Computed values

ZrCu4Cd (F-43m, cubic) | r²SCAN | net magnetic moment μ 0.00 μ_B/atom
MgRhSn2 (P2_1/c, monoclinic) | r²SCAN | compression modulus 84 GPa